Calculated properties

Calculations on Th2CuAuAl6 (P4mm) with r2SCAN yield a permittivity at 633 nm (ε1) of -2.2 and a permittivity at 633 nm (ε2) of 23. Calculations on La2PdSi3 (Fmmm) with r2SCAN yield a permittivity at 633 nm (ε1) of 4.5 and a permittivity at 633 nm (ε2) of 18. With r2SCAN, we obtain for Ca2ScRh5Ge2 (P4/mbm) a permittivity at 633 nm (ε1) of -2.2 and a permittivity at 633 nm (ε2) of 14. With r2SCAN, we obtain for Mo3Zn3C (Fd-3m) a permittivity at 633 nm (ε1) of 2.9 and a permittivity at 633 nm (ε2) of 24. With r2SCAN, we obtain for Tm4Os7Ge6 (Im-3m) a permittivity at 633 nm (ε1) of 3.5 and a permittivity at 633 nm (ε2) of 15. With r2SCAN, we obtain for BaMgIn (C2/m) a permittivity at 633 nm (ε1) of -1.5 and a permittivity at 633 nm (ε2) of 19. Calculations on La2Ni3GaGe4 (P-4m2) with r2SCAN yield a permittivity at 633 nm (ε1) of 1.7 and a permittivity at 633 nm (ε2) of 16. Calculations on CaZnPb (P63/mmc) with r2SCAN yield a permittivity at 633 nm (ε1) of 5.9 and a permittivity at 633 nm (ε2) of 39.